DFT results

Task: estimate the PBEsol result for Li2AlInTe4 [I-4].
Answer: hole mass (harmonic mean over directions) 0.429 m_e

Q: What does PBE give for AlGa₄P₅ [I-4m2, no. 119]?
A: The hole mass (harmonic mean over directions) is 0.230 m_e.

Task: estimate the PBEsol result for NbTaLi₂O₆ [P4/m, no. 83].
Answer: hole mass (harmonic mean over directions) 1.726 m_e, shear modulus (Hill average) 103.0 GPa, Young's modulus (Hill average) 253.1 GPa, elastic constant C11 248.1 GPa and elastic constant C12 110.9 GPa

Task: estimate the r²SCAN result for rocksalt strontium oxide.
Answer: hole mass (harmonic mean over directions) 0.887 m_e and melting point 2664 K
When SrO (Fm-3m) is measured, the melting point is 2665 °C (B1).

Task: estimate the vdW-DF-cx result for silver plumbite [C2/c, no. 15] (+3% biaxial strain parallel to (001)) (remark: doubtful).
Answer: hole mass (harmonic mean over directions) 1.147 m_e

Q: What does PBE give for Li₂SbNbO₆ [R3, no. 146] (remark: doubtful)?
A: The hole mass (harmonic mean over directions) is 2.311 m_e.

Task: estimate the rev-vdW-DF2 result for Al₃B₅N₈ [Imm2, no. 44] (external pressure of 4.5 GPa) (remark: doubtful).
Answer: hole mass (harmonic mean over directions) 1.189 m_e

Task: estimate the PBE result for Fe₂BiLaO₆ [R3, no. 146] (-3% biaxial strain parallel to (11-20)) (remark: doubtful).
Answer: hole mass (harmonic mean over directions) 1.918 m_e and energy relative to the unstrained cell 13.93 meV/atom

Task: estimate the PBEsol result for InLuSi₂O₇ [C2, no. 5].
Answer: hole mass (harmonic mean over directions) 2.748 m_e

Task: estimate the PBE result for InKTe₂ [I4/mcm, no. 140] (+4.5% biaxial (110) strain at constant perpendicular cell length).
Answer: hole mass (harmonic mean over directions) 0.694 m_e, energy relative to the unstrained cell 17.06 meV/atom and mean in-plane stress, positive in tension 1.530 GPa

Task: estimate the PBE result for an atomically thin sheet of ZrHf₂S₆ (+0.75% in-plane biaxial strain).
Answer: hole mass (harmonic mean over directions) 0.261 m_e

Task: estimate the r²SCAN result for demicheleite-(Cl) (bismuth sulfochloride) [Pnma, no. 62] (+1% biaxial (001) strain at constant perpendicular cell length).
Answer: hole mass (harmonic mean over directions) 0.898 m_e

Q: What does PBEsol give for cesium magnesium fluoride [Pm-3m, no. 221] (+1.5% strain applied along the [111] axis) (remark: doubtful)?
A: The hole mass (harmonic mean over directions) is 1.255 m_e.

Task: estimate the LDA result for RbCsGe₂Br₆ [Pm, no. 6] (remark: doubtful).
Answer: hole mass (harmonic mean over directions) 1.098 m_e

Q: What does PBEsol give for an atomically thin sheet of tungsten disulfide (-1% in-plane biaxial strain)?
A: The hole mass (harmonic mean over directions) is 0.421 m_e, the energy relative to the unstrained cell is 3.553 meV/atom and the mean in-plane stress, positive in tension is -1.937 N/m.

Q: What does PBEsol give for Pb2HfSnO6 [P4/mmm] (at 20 GPa)?
A: The hole mass (harmonic mean over directions) is 0.435 m_e.

Q: What does PBE give for Hf₂S₃O [P2₁, no. 4] (+2.4% biaxial (001) strain at constant perpendicular cell length)?
A: The hole mass (harmonic mean over directions) is 0.585 m_e and the mean in-plane stress, positive in tension is 4.672 GPa.

Q: What does PBEsol give for a sheet of Al2SeS (-2% biaxial strain in its plane) (remark: doubtful)?
A: The hole mass (harmonic mean over directions) is 0.321 m_e.

Task: estimate the GLLB-SC result for GeSi2 [I-4m2] (+1% uniaxial strain along [001]).
Answer: hole mass (harmonic mean over directions) 0.181 m_e

Q: What does r²SCAN give for SnHf₂GeO₈ [Immm, no. 71]?
A: The hole mass (harmonic mean over directions) is 1.653 m_e.

Q: What does PBE give for ZnMg₂O₃ [P-3m1, no. 164] ([0001] axis strained by +3%, remaining dimensions unchanged)?
A: The hole mass (harmonic mean over directions) is 1.066 m_e, the energy relative to the unstrained cell is 8.067 meV/atom and the uniaxial stress, positive in tension is 9.059 GPa.

Task: estimate the r2SCAN+D3(BJ) result for BiSbSe₂Te [P2/m, no. 10].
Answer: hole mass (harmonic mean over directions) 0.310 m_e

Task: estimate the PBEsol result for Mg2HfSnO6 [P4/mmm] (remark: doubtful).
Answer: hole mass (harmonic mean over directions) 1.763 m_e

Task: estimate the r2SCAN+rVV10 result for Ga4PAs3 [Amm2].
Answer: hole mass (harmonic mean over directions) 0.151 m_e